r²SCAN predicts that the (0001) surface plane of Hf3 Mg1 N4 in P63/mmc has a surface energy of 2.10 J/m2.
r²SCAN+rVV10 predicts that the (001) surface of V2O5 in Pnma has a surface energy of 0.21 J/m2.
r²SCAN predicts that the (211) surface of ScHf3N in Pmn21 has a surface energy of 1.88 J/m2.
r²SCAN predicts that the (11-23) surface of Nb6Ni16Ge3As4 in R-3m (no spin) has a surface energy of 1.85 J/m2.
r²SCAN gives the (10-10) surface of Ge3SiO in P3 (remark: may be polar) a surface energy of 1.19 J/m2.
r²SCAN gives the (331) surface plane of Mg1 Pb1 Pd2 in Fm-3m a surface energy of 0.90 J/m2.
r²SCAN predicts that the (20-1) surface plane of Li1 O2 Ru1 in C2/m (remark: may be polar) has a surface energy of 1.36 J/m2.
r²SCAN predicts that the (11-21) surface plane of Al1 Co3 Zr2 in P63/mmc has a surface energy of 2.27 J/m2.
r²SCAN predicts that the (031) surface plane of As3 Co1 Fe2 Ta2 Ti1 in Imm2 (spin polarisation off) (remark: may be polar) has a surface energy of 2.20 J/m2.
r²SCAN predicts that the (105) surface plane of Ca1 O8 Sr3 in I4/mcm has a surface energy of 1.11 J/m2.
r²SCAN gives the (10-14) surface plane of Bi1 Sc2 Se1 in R-3m a surface energy of 0.45 J/m2.
r²SCAN gives the (11-20) surface plane of Co1 O6 Sr2 Ta1 in P63/mmc (spin polarisation off) (remark: may be polar) a surface energy of 1.50 J/m2.
r²SCAN gives the (11-20) surface plane of As15 Bi1 Ga16 in P3m1 a surface energy of 0.58 J/m2.
r²SCAN+rVV10 predicts that the (10-12) surface plane of hcp cadmium (remark: perhaps lowered by a distortion) has a surface energy of 0.76 J/m2. As measured, Cd (phase not stated) has a mean surface energy of 0.67 J/m² (573 K).
r²SCAN gives the (01-13) surface plane of C1 Th2 in P-3m1 a surface energy of 1.03 J/m2.
r²SCAN gives the (001) surface of Cs3WAsSe3 in Pnma a surface energy of 0.18 J/m2.
r²SCAN gives the (111) surface of Y3BiS6 in Ia-3 a surface energy of 0.49 J/m2.
r²SCAN+rVV10 gives the (021) surface plane of B1 F24 P7 Pt2 in Pm a surface energy of 0.10 J/m2.
r²SCAN gives the (10-11) surface plane of Al1 Co4 Si3 in R3 a surface energy of 2.09 J/m2.
r²SCAN+rVV10 gives the (001) surface plane of Bi3 Cl1 I1 Na1 O3 S1 in P21/m a surface energy of 0.13 J/m2.
r²SCAN+rVV10 gives the (10-14) surface plane of Ba2 F1 Sb1 in R-3m (remark: perhaps lowered by a distortion) a surface energy of 0.33 J/m2.
r²SCAN gives the (130) surface plane of Fe4 Si2 Zr1 in Pnnm a surface energy of 2.16 J/m2.
r²SCAN predicts that the (110) surface plane of chalcopyrite BeGeAs2 has a surface energy of 0.92 J/m2.
r²SCAN predicts that the (21-30) surface plane of magnesium selenide in P63/mmc has a surface energy of 0.63 J/m2.